Computed values

1. gaseous Al(OiPr)2, name: diisopropoxoaluminium: ωB97X-D3(BJ) min. Al-O distance (centre to ligand) 1.693 Å, max. central atom-ligand distance d(Al-O) 1.699 Å, angle between two Al–O bonds 119 deg
2. diamond cubic Si (Fd-3m), Al on Si's site next to Bi on Si's site, charge 0, atom: Al with 3 Si at 2.39 Å and 1 Bi at 2.66 Å, part of the defect: HSE06 ΔSCF on r²SCAN geometries (remark: such values missed their lab check, which had only other elements; one k-point can split like atoms by about 0.3 eV) Al 2p core-level shift with respect to Al_Si in the -1 charge state 0.70 eV
3. H_i near the a-Hf0.5Zr0.5O2/a-SiO2 interface, 0.1 Å from interface 1 in a-Hf0.5Zr0.5O2, bonded to 1 O for q = +1 and to 1 Hf for q = -1: HISS (remark: one site in one model; includes a wider rearrangement of the stack; not converged with the cell's size; its depth differs with its charge; the same calculation in HSE06 missed its lab check) thermodynamic transition level ε(+1/-1) relative to the valence band maximum of amorphous Hf0.5Zr0.5O2 4.20 eV
4. Cl occupying the oxygen site in a-InGaZnO4, charge +1, as a chloride ion, with Cl bonded to Ga at 2.27 Å, Zn at 2.36 Å: r2SCAN (remark: a learned potential made the glass) largest harmonic vibrational wavenumber with only the defect atoms free to move 277 1/cm, Bader charge q_Bader of that Cl -0.61 e